First-principles data

| compound | symmetry | case | method | result | experimental value |
|---|---|---|---|---|---|
| TlAlF4 | I4/mcm, tetragonal | - | r²SCAN | calculated density 6.20 g/cm3; formation energy with respect to competing phases -20 meV atom⁻¹; cohesive energy per atom 4.78 eV atom⁻¹ | TlAlF4 (tetragonal, P4/mmm): density 6.09 g/cm³ |
| LiScAu2 | Fm-3m, cubic | - | r2SCAN+rVV10 | calculated density 10.79 g/cm3; formation energy with respect to competing phases 14 meV atom⁻¹; cohesive energy per atom 4.05 eV atom⁻¹; D(EF) 0.57 per eV per atom | - |
| UO3 | P6/mmm, hexagonal | - | r²SCAN | calculated density 6.16 g/cm3; formation energy with respect to competing phases 32 meV atom⁻¹; cohesive energy per atom 6.70 eV atom⁻¹ | UO3 (phase not stated): density 7.29 g/cm³ (288 to 298 K) |
| Ba2H2Te | I4/mmm, tetragonal | - | r²SCAN | calculated density 4.97 g/cm3; cohesive energy per atom 3.43 eV atom⁻¹ | - |
| LiGdPt2P2 | P-3m1, trigonal | - | r²SCAN | calculated density 10.47 g/cm3; formation energy with respect to competing phases 57 meV atom⁻¹; cohesive energy per atom 5.04 eV atom⁻¹; D(EF) 0.33 per eV per atom | - |
| ThGe(PO4)2 | Pc | no spin | r²SCAN | calculated density 5.41 g/cm3; cohesive energy per atom 5.97 eV atom⁻¹ | - |
| tetragonal LiInO2 | - | - | r2SCAN+rVV10 | calculated density 5.94 g/cm3; formation energy with respect to competing phases -44 meV atom⁻¹; cohesive energy per atom 4.49 eV atom⁻¹ | - |
| chalcopyrite BeCN2 | - | - | r²SCAN | calculated density 3.34 g/cm3; formation energy with respect to competing phases 130 meV atom⁻¹; cohesive energy per atom 5.71 eV atom⁻¹ | - |
| Cs2ZnO2 | Ibam | - | r²SCAN | calculated density 5.32 g/cm3; formation energy with respect to competing phases 33 meV atom⁻¹; cohesive energy per atom 3.10 eV atom⁻¹ | - |
| BiICl2 | C2/m, monoclinic | - | optB86b-vdW | calculated density 4.80 g/cm3; formation energy with respect to competing phases 5 meV atom⁻¹ | - |
| TlSbO2 | P2/c, monoclinic | - | r2SCAN+rVV10 | calculated density 7.59 g/cm3; formation energy with respect to competing phases -13 meV atom⁻¹; cohesive energy per atom 3.93 eV atom⁻¹ | - |
| CsPd2P2 | I4/mmm | - | GGA-PBE | calculated density 5.44 g/cm3; formation energy with respect to competing phases 35 meV atom⁻¹; cohesive energy per atom 3.50 eV atom⁻¹; D(EF) 0.46 per eV per atom | - |
| Li2MgGeO4 | Pnma | - | r²SCAN | calculated density 3.35 g/cm3; formation energy with respect to competing phases -13 meV atom⁻¹; cohesive energy per atom 4.87 eV atom⁻¹ | - |
| NaScHfO4 | Pnma | - | r²SCAN | calculated density 6.09 g/cm3; formation energy with respect to competing phases 19 meV atom⁻¹; cohesive energy per atom 6.66 eV atom⁻¹ | - |
| La6Y3Ni6H | R-3, rhombohedral | non-spin-polarized | r²SCAN | calculated density 6.51 g/cm3; cohesive energy per atom 4.42 eV atom⁻¹; D(EF) 0.79 per eV per atom | - |
| Na2PdP2 | Cmcm, orthorhombic | - | r2SCAN+rVV10 | calculated density 3.41 g/cm3; cohesive energy per atom 3.28 eV atom⁻¹ | - |
| SrNiSn3 | I4mm | - | GGA-PBE | calculated density 6.61 g/cm3; formation energy with respect to competing phases -25 meV atom⁻¹; cohesive energy per atom 3.61 eV atom⁻¹; D(EF) 0.39 per eV per atom | - |
| KSiHS | P21/m | - | r2SCAN+rVV10 | calculated density 1.98 g/cm3; cohesive energy per atom 3.54 eV atom⁻¹ | - |
| CaNiSi | Pnma, orthorhombic | - | r²SCAN | calculated density 3.68 g/cm3; cohesive energy per atom 4.32 eV atom⁻¹; D(EF) 0.492 per eV per atom | - |
| ZrSiSe | P4/nmm, tetragonal | - | r2SCAN+rVV10 | calculated density 5.91 g/cm3; formation energy with respect to competing phases -110 meV atom⁻¹; cohesive energy per atom 5.74 eV atom⁻¹; D(EF) 0.09 per eV per atom | density 5.98 g/cm³ (tetragonal, X-ray density) |
| BiCuO2 | P21/m, monoclinic | - | r2SCAN+rVV10 | calculated density 8.03 g/cm3; formation energy with respect to competing phases 62 meV atom⁻¹; cohesive energy per atom 4.07 eV atom⁻¹ | - |
| Ni5GeTe2 | I4/mmm, tetragonal | - | r2SCAN+rVV10 | calculated density 8.10 g/cm3; formation energy with respect to competing phases -18 meV atom⁻¹; cohesive energy per atom 4.46 eV atom⁻¹; D(EF) 0.49 per eV per atom | - |
| NdPaN2Se | Pnnm | - | r²SCAN | calculated density 8.39 g/cm3; formation energy with respect to competing phases 5 meV atom⁻¹ | - |
| Rb3Cu8S6 | C2/m | - | r²SCAN | calculated density 4.87 g/cm3; formation energy with respect to competing phases 27 meV atom⁻¹; cohesive energy per atom 3.62 eV atom⁻¹; D(EF) 0.34 per eV per atom | - |